Q: What does r²SCAN+rVV10 give for tetragonal GaTe₂Tl in I4/mcm, No. 140 (at 300 K)?
A: The lattice thermal conductivity within one 100 nm grain (a) is 0.27 W/(m K), the lattice thermal conductivity within one 100 nm grain (b) is 0.27 W/(m K) and the lattice thermal conductivity within one 100 nm grain (c) is 1.2 W/(m K).

Task: estimate the r²SCAN+U result for NiSiO3 in C2/c (at 300 K).
Answer: lattice thermal conductivity within one 100 nm grain (a) 3.6 W/(m K), lattice thermal conductivity within one 100 nm grain (b) 2.9 W/(m K) and lattice thermal conductivity within one 100 nm grain (c) 6.6 W/(m K)

Task: estimate the r²SCAN result for hexagonal Ce₃GeNaS₇ in P6₃, No. 173 (at 600 K).
Answer: lattice thermal conductivity within one 100 nm grain (a) 0.79 W/(m K), lattice thermal conductivity within one 100 nm grain (b) 0.79 W/(m K) and lattice thermal conductivity within one 100 nm grain (c) 1.1 W/(m K)

Task: estimate the r²SCAN+rVV10 result for defect chalcopyrite CdGa₂Te₄ in I4̄, No. 82 (at 600 K).
Answer: lattice thermal conductivity within one 100 nm grain (a) 1.1 W/(m K), lattice thermal conductivity within one 100 nm grain (b) 1.1 W/(m K) and lattice thermal conductivity within one 100 nm grain (c) 1.2 W/(m K)